DFT results

Crystal & Case & Theory & Remark & Result \\
\hline
amorphous Si$_{3}$N$_{4}$ with 4.3 NH$_{2}$ and 4.3 NH per 100 Å² of surface & reaction N-H* + Ru(EtCp)2 → N-Ru(EtCp)* + EtCpH (Ru(EtCp)2 = bis(ethylcyclopentadienyl)ruthenium) at a full inhibitor layer of pinacolborane (bound by HBpin + H* → BC6H12O2* + H2; 1.7 per nm²), less one molecule per cell,, 1.16 nm² surface unit cell & r2SCAN+rVV10 & one patch of a glass that a learned potential made; the slab has a lower form & transition-state H–C distance (reacting atoms) 1.28 Å; transition-state Ru–N distance (reacting atoms) 2.14 Å; transition-state N–H distance (reacting atoms) 1.41 Å; shortest reacting Ru–C distance at the TS (of 5) 2.17 Å; longest of 5 reacting Ru–C distances in the TS geometry 2.95 Å \\
hydroxylated hexagonal La$_{2}$O$_{3}$(0001) (10.0 OH/nm²) & reaction O-H* + Ru(EtCp)2 → O-Ru(EtCp)* + EtCpH (Ru(EtCp)2 = bis(ethylcyclopentadienyl)ruthenium) at a full inhibitor layer of aniline (bound by aniline + OH* → C6H6N* + H2O; 3.3 per nm²), less one molecule per cell,, 1.20 nm² surface unit cell & r2SCAN+rVV10 & the slab has a lower form; the surface has many forms, and lower ones may exist & transition-state H–C distance (reacting atoms) 1.31 Å; transition-state Ru–O distance (reacting atoms) 2.06 Å; transition-state O–H distance (reacting atoms) 1.33 Å; shortest reacting Ru–C distance at the TS (of 5) 2.23 Å; longest of 5 reacting Ru–C distances in the TS geometry 3.27 Å \\
amorphous HfO2 with 6.7 OH per nm² & reaction O-H* + GaMe3 → O-GaMe2* + CH4 (GaMe3 = trimethylgallium) at a full inhibitor layer of (dimethylamino)trimethylsilane (bound by SiMe3(NMe2) + H* → SiC3H9* + C2H7N; 2.5 per nm²), 1.19 nm² cell & r2SCAN+rVV10 & one patch of a glass that a learned potential made & transition-state H–C distance (reacting atoms) 1.38 Å; transition-state Ga–O distance (reacting atoms) 1.95 Å; transition-state O–H distance (reacting atoms) 1.26 Å; transition-state Ga–C distance (reacting atoms) 2.19 Å \\
methylated amorphous SiO$_{2}$ with 2.8 Si-CH$_{3}$/nm² and 1.4 OH/nm² (model of SiOCH) & reaction [C7H17NO2Si]H* + Ru(EtCp)2 → [C7H17NO2Si]Ru(EtCp)* + EtCpH (Ru(EtCp)2 = bis(ethylcyclopentadienyl)ruthenium) at a full inhibitor layer of (3-aminopropyl)triethoxysilane (bound by APTES + H* → SiC7H18NO2* + C2H6O; 0.7 per nm²), 1.45 nm² surface unit cell & r2SCAN+rVV10 & an unconfirmed saddle; one patch of a glass that a learned potential made; the slab may have a lower form & transition-state H–C distance (reacting atoms) 1.26 Å; transition-state Ru–N distance (reacting atoms) 2.09 Å; transition-state N–H distance (reacting atoms) 1.46 Å; shortest reacting Ru–C distance at the TS (of 5) 2.14 Å; longest of 5 reacting Ru–C distances in the TS geometry 2.95 Å \\
amorphous Al$_{2}$O$_{3}$ with 7.2 OH per 100 Å² of surface & reaction [C6H5N]H* + ZnEt2 → [C6H5N]ZnEt* + C2H6 (ZnEt2 = diethylzinc) at a full inhibitor layer of aniline (bound by aniline + OH* → C6H6N* + H2O; 4.5 per nm²), less one molecule per cell,, 1.11 nm² surface unit cell & r2SCAN+rVV10 & an unconfirmed saddle; one patch of a glass that a learned potential made; the slab has a lower form & transition-state H–C distance (reacting atoms) 1.50 Å; transition-state Zn–N distance (reacting atoms) 2.09 Å; transition-state N–H distance (reacting atoms) 1.30 Å; transition-state Zn–C distance (reacting atoms) 2.20 Å \\
wurtzite-type CoO(0001) surface with a bridging OH coverage of 5.7 nm⁻² (model of the native oxide of Co) & reaction O-H* + Ru(EtCp)2 → O-Ru(EtCp)* + EtCpH (Ru(EtCp)2 = bis(ethylcyclopentadienyl)ruthenium) at a full inhibitor layer of butylphosphonic acid (bound by BuPO3H2 → PC4H10O3* + H*; 2.8 per nm²), 1.40 nm² surface unit cell & r2SCAN+rVV10 & an unconfirmed saddle & transition-state H–C distance (reacting atoms) 1.51 Å; transition-state Ru–O distance (reacting atoms) 2.18 Å; transition-state O–H distance (reacting atoms) 1.17 Å; shortest reacting Ru–C distance at the TS (of 5) 2.31 Å; longest of 5 reacting Ru–C distances in the TS geometry 3.61 Å \\
bare TiN(100) & reaction [C6H5N]H* + InCp → [C6H5N]In* + CpH (InCp = (cyclopentadienyl)indium) at a full inhibitor layer of aniline (bound by aniline → C6H6N* + ½ H2; 4.5 per nm²), less one molecule per cell,, 1.78 nm² cell & r2SCAN+rVV10 & - & transition-state H–C distance (reacting atoms) 1.41 Å; transition-state In–N distance (reacting atoms) 2.33 Å; transition-state N–H distance (reacting atoms) 1.36 Å; shortest reacting In–C distance at the TS (of 5) 2.51 Å; longest of 5 reacting In–C distances in the TS geometry 4.05 Å \\
clean (110) facet of W & reaction [C6H5N]H* + Al(iBu)3 → [C6H5N]Al(iBu)2* + isobutane (Al(iBu)3 = triisobutylaluminium) at a full inhibitor layer of aniline (bound by aniline → C6H6N* + ½ H2; 2.7 per nm²), 1.48 nm² surface unit cell & r2SCAN+rVV10 & - & transition-state H–C distance (reacting atoms) 1.44 Å; transition-state Al–N distance (reacting atoms) 1.95 Å; transition-state N–H distance (reacting atoms) 1.37 Å; transition-state Al–C distance (reacting atoms) 2.23 Å \\